(10-10)-oriented β-Si₃N₄ covered by NH₂ and NH species at respective areal densities of 4.5 and 4.5 per nm², etch step (*N)3Si(NH2) + HF(g) → (*N)3SiF + NH3(g) (HF replacing NH2), 1.32 nm² surface cell
functional: rev-vdW-DF2//r2SCAN+rVV10
remark: r2SCAN+rVV10 missed its lab check on barriers; a higher saddle may lie on the way; the saddle covers only a later part of the step; the saddle covers only part of the step
reverse barrier height measured from the adsorbed product state: 1.54 eV

bare W(110), reaction Mo(PhEt)2 → C16H19Mo* + H* (by C-H scission; Mo(PhEt)2 = bis(ethylbenzene)molybdenum) at a full inhibitor layer of acetylacetone (enol) (bound by Hacac → C5H7O2* + ½ H2; 2.7 per nm²), less one molecule per cell,, 1.48 nm² cell, gas at 10 Pa
functional: transition-state theory on optB88-vdW//r2SCAN+rVV10
remark: not checked against measurements; assumes that the H is carried off; with estimated vibrations
log10 of the site-normalised net rate (s⁻¹) at 150 °C, parallel reactions not considered: 4.2
log10 of the site-normalised net rate (s⁻¹) at 250 °C, parallel reactions not considered: 4.1
log10 of the site-normalised net rate (s⁻¹) at 350 °C, parallel reactions not considered: 4.1

the transition state of the gas-phase reaction Ru(tmm)(CO)2 + Si(OOH)(OSiH3)3 → RuH(OOSi(OSiH3)3)(tmm)(CO)2, singlet path; second reactant: a molecular model of a hydroperoxide; surface modeled: silica; tmm: trimethylenemethane
functional: ωB97X-D3(BJ)
H-O distance (breaking bond): 1.55 Å
Mayer bond index of the breaking H···O bond: 0.21
distance between the Ru and H atoms of the bond being made: 1.61 Å
Mayer's bond order for the nascent ruthenium-hydrogen bond: 0.55
distance between the Ru and O atoms of the bond being made: 2.13 Å
Mayer's bond order for the nascent ruthenium-oxygen bond: 0.43

SiHI₂ adsorbed on the Co/Si-terminated CoSi₂(110) surface
functional: rev-vdW-DF2
remark: some starts fell apart, so it may be short-lived
closest I(ads)–Co(surf) contact: 2.65 Å
closest Si(ads)–Co(surf) contact: 2.21 Å
shortest bond between an Si atom of the adsorbate and an Si atom of the surface: 2.85 Å
longest I-Si bond length in the adsorbate: 2.70 Å
Si–H bond length in the adsorbate: 1.50 Å

amorphous 1:1:4 indium-gallium-zinc oxide, Zn atom (neighbours O at 1.99, 2.01, 2.11, 2.12 and 2.30 Å; nearest metal Zn at 3.00 Å; 3.66 Å from the defect) at interstitial H (charge 0; as H on metal; nearest metals Zn at 1.7 Å, Zn at 1.8 Å, Ga at 3.1 Å, Ga at 3.2 Å and Zn at 3.7 Å)
functional: HSE06 on r2SCAN geometries
remark: a learned potential made the glass; the structure isn't a minimum in HSE06; the isotropic part lacks core polarization; this form is never the stable one in HSE06
zinc-67 isotropic hyperfine constant: -5.4 MHz
smallest-magnitude principal value of the ⁶⁷Zn hyperfine tensor: -4.5 MHz
⁶⁷Zn hyperfine principal value (intermediate in magnitude): -5.6 MHz
⁶⁷Zn hyperfine coupling Azz (largest-magnitude principal value): -6.2 MHz

gas-phase dissociative electron attachment e⁻ + Hf(NH2)2(NMe2) → Hf(NH2)(NMe2) + NH2⁻
functional: CCSD(T)//ωB97X-D3(BJ)
remark: not checked against measurements
0 K thermochemical threshold energy: 3.44 eV

zinc-blende InAs in F-43m, Sb on As's site, neutral
functional: r2SCAN + T-matrix and Boltzmann transport
remark: this method missed its lab check; the host's gap nearly or wholly closes in this functional
defect density required to reduce the lattice thermal conductivity by 10% at 300 K: 3.9e+19 per cm³
defect density required to reduce the lattice thermal conductivity by 50% at 300 K: 9.5e+20 per cm³

amorphous GaZnO_x (Ga/Zn = 2/1), Zn atom (neighbours O at 1.92, 1.98 and 2.08 Å; H at 1.75 Å; nearest metal Zn at 2.95 Å; 1.75 Å from the defect) at an O vacancy holding one H (charge -1; as H on metal; the missing O was bonded to 2 Ga and 2 Zn; nearest metals Ga at 1.1 Å, Ga at 1.7 Å, Zn at 2.5 Å, Ga at 3.2 Å and Zn at 3.4 Å)
functional: r2SCAN ΔSCF
remark: not checked against measurements; a learned potential made the glass; metals trap two of the electrons, and in HSE06 such forms are almost never as stable as charge +1; includes a lasting rearrangement of the glass; without the cell's charged background, about 0.2 eV higher per unit of positive charge
Zn 2p core-level binding energy shift relative to the Zn average in the defect-free film: 0.05 eV

wurtzite AlN in P63mc, Si on N's site, charge +1, spin 1, about Cs symmetry, nucleus: N with 4 Al at 1.87 to 1.91 Å, 3.14 Å from the atom with the most spin, mean of 2 alike
functional: HSE06
a_iso(¹⁴N): 6.25 MHz
nitrogen-14 anisotropic hyperfine parameter (A∥ − a)/2: 2.04 MHz
e²Qq/h (¹⁴N): 0.26 MHz
ηQ: 0.82
spin density integrated over the atom's Voronoi cell: 0.075 electrons
net s-electron spin within the atom's projector augmented-wave sphere: 0.005 electrons

an isolated pair of neutral N and Nb atoms, lowest electronic state found, spin-unrestricted
functional: scalar-relativistic r2SCAN
total spin squared ⟨S²⟩ at an interatomic distance of 1 Å: 1.00
total spin squared ⟨S²⟩ at an interatomic distance of 1.1 Å: 2.00
total spin squared ⟨S²⟩ at an interatomic distance of 1.2 Å: 2.01
total spin squared ⟨S²⟩ at an interatomic distance of 1.3 Å: 2.01
total spin squared ⟨S²⟩ at an interatomic distance of 1.4 Å: 2.01
total spin squared ⟨S²⟩ at an interatomic distance of 1.5 Å: 2.01

gas-phase dissociative ionization e⁻ + InMe(NCO) → InMe⁺ + NCO + 2 e⁻
functional: r2SCAN-D4//ωB97X-D3(BJ)
remark: not checked against measurements
0 K thermochemical threshold energy: 9.97 eV

clean MgO(100) surface, O atom (bonded to C, and to Mg of the surface; accepting an H bond from O) of intact adsorbed acetylacetone (enol), surface concentration Γ = 0.71 nm⁻²
functional: r2SCAN ΔSCF on r2SCAN+rVV10 geometries
remark: at best metastable, as a reacted form is lower
initial-state component of the O 1s binding energy shift with respect to the substrate line: 3.01 eV

3C-carborundum, N in an interstitial position, lowest-energy structure taken separately for each charge
functional: DD-r2SCAN
remark: not checked against measurements
relaxation volume for q = +2, EF at the VBM: 10.1 Å3
relaxation volume for q = +2, EF at the CBM: 9.5 Å3
biaxial strain coefficient of the defect formation energy ((001) plane, tensile positive), lowest value over all orientations, charge state +2, Fermi energy at the valence-band edge: -260 meV/%
(dE_f/dε_∥)_max over orientations, (001) biaxial strain, tension positive, q = +2, EF = E_VBM: -78 meV/%
strain derivative of the defect formation energy for uniaxial stress along [110] (tensile strain positive), charge state +2, EF at the VBM, minimum over defect orientations: -138 meV/%
formation energy change per unit tensile strain under [110] uniaxial stress, highest value over orientations, q = +2, EF at the valence band maximum: -32 meV/%

gas-phase abstraction Co(tmeda)Cl2 + SiH3 → Co(tmeda)Cl + SiH3Cl, tmeda: tetramethylethylenediamine
functional: transition-state theory with Eckart tunneling on PBE0-D3(BJ)//ωB97X-D3(BJ)
remark: not checked against measurements; in ωB97M-V at 300 °C it's limited by collisions, so only an upper bound; overstated, as the saddle lies below the reactants
log₁₀ of the rate coefficient in cm³ molecule⁻¹ s⁻¹ at 100 °C in the high-pressure limit: -9.4
log₁₀ of the rate coefficient in cm³ molecule⁻¹ s⁻¹ at 200 °C in the high-pressure limit: -9.4
log₁₀ of the rate coefficient in cm³ molecule⁻¹ s⁻¹ at 300 °C in the high-pressure limit: -9.7
log₁₀ of the rate coefficient in cm³ molecule⁻¹ s⁻¹ at 400 °C in the high-pressure limit: -10.3

methylated amorphous SiO2 (a model of SiOCH), with 2.8 Si-CH3 and 1.4 OH per nm², carrying the product of O-H* + Ru(EtCp)(dmpd) → O-Ru(EtCp)* + Hdmpd, reaction Ru(EtCp)* + H2 → RuH* + EtCpH, 1.45 nm² supercell
functional: optB88-vdW//r2SCAN+rVV10
remark: not checked against measurements; from a constrained structure, not a true saddle; one patch of a glass that a learned potential made; the precursor's own reaction is doubtful; the slab may have a lower form
energy barrier with respect to the adsorbed state: 0.82 eV
TS energy relative to separated reactants: 0.44 eV

amorphous In-Ga-Zn oxide (In:Ga:Zn = 1:3:6), Zn atom (bonded to 4 O; 2.09 Å from the defect) at an O vacancy (charge 0; the missing O was bonded to 1 Ga and 3 Zn; nearest metals Zn at 2.1 Å, Zn at 2.1 Å, Zn at 2.5 Å, Ga at 2.6 Å and Ga at 3.1 Å)
functional: HSE06 on r2SCAN geometries
remark: such values missed their lab check; a learned potential made the glass
zinc-67 quadrupolar coupling C_Q: 41.3 MHz

an isolated pair of neutral K and Au atoms, lowest electronic state found, relative to the separate atoms
functional: scalar-relativistic ωB97M-V
remark: not checked against measurements
pair potential V(r) at r = 2.2 Å: -0.810 eV
pair potential V(r) at r = 2.4 Å: -1.761 eV

cubic zinc-blende Al₀.₇₅Sc₀.₂₅N with 12.5% of the cations substituted by Gd, zero pressure, one Al₃₀Sc₁₂Gd₆N₄₈ SQS
functional: HSE06 on r2SCAN+rVV10 geometries
remark: this method missed its lab check; 4f levels left out
computed Eg (counting any defect levels): 3.66 eV

the gas-phase oxidative addition WCp2 + HCl → WHCp2Cl
functional: ωB97M-V//ωB97X-D3(BJ)
remark: this method missed its lab check on transition metals' reaction enthalpies; strong spin-orbit coupling is left out
enthalpy change from reactants to products at 298 K: -217.5 kJ mol⁻¹
ΔG of reaction at 100 °C and 1 bar: -154.0 kJ mol⁻¹
ΔG of reaction at 200 °C and 1 bar: -137.2 kJ mol⁻¹
ΔG of reaction at 300 °C and 1 bar: -120.4 kJ mol⁻¹
ΔG of reaction at 400 °C and 1 bar: -103.7 kJ mol⁻¹

hydroxylated monoclinic ZrO₂(-111) with 4.5 bridging OH nm⁻², inhibitor layer of trimethoxy(propyl)silane (bound by Si(nPr)(OMe)3 + H* → SiC5H13O2* + CH4O), 1.33 nm² supercell
functional: HSE06-D3(BJ)//r2SCAN+rVV10
remark: r2SCAN+rVV10 missed its lab check on layers' densities and losses; sensitive to the site
incremental reaction energy per molecule from 0 to 0.8 molecules per nm²: -2.06 eV
incremental reaction energy per molecule from 0.8 to 1.5 molecules per nm²: -2.14 eV
incremental reaction energy per molecule from 1.5 to 2.3 molecules per nm²: -2.07 eV
incremental reaction energy per molecule from 2.3 to 3 molecules per nm²: 0.45 eV

H substituting for O at the 180° domain wall on (010) in ferroelectric orthorhombic (Pca2_1) Hf₀.₅Zr₀.₅O₂, for a defect in the +1 charge state on the 3-fold oxygen site at (0.25, 0.75, 0.25) of the nonpolar parent cell, one per 53 Å² of wall, cation layers alternating along c, tetragonal distortion inverted, polar layers in registry, Pbca-like wall advancing as O moves through the cation plane
functional: PBEsol on r2SCAN+rVV10 geometries
remark: not checked against measurements
DW migration barrier, defect-free, same wall area: 0.729 eV

an O vacancy in amorphous In-Zn oxide (In:Zn = 5:1), mean over samples, Fermi level at the conduction band minimum, against ½O2
functional: DD-PBE0
remark: a learned potential made the glass; not checked against measurements
formation energy at the most stable site in charge state +2: 1.58 eV
formation energy at the most stable site in charge state 0: 2.26 eV

unsupported (010) thin film of polar orthorhombic HfO₂ (space group Pmn21) with a thickness of 2 metal-atom layers, pristine surface, indexed using lattice parameters 3.4, 5.1 and 3.8 Å
functional: r2SCAN+rVV10
remark: not checked against measurements; rough
triplet–singlet energy difference (positive when the singlet is lower): 5.8 eV

HfIr3 in Pm-3m, r2SCAN structure
functional: PBEsol
product of bulk resistivity and electron mean free path, ρ₀λ, for constant mean free path: 7.93 ×10⁻¹⁶ Ω m²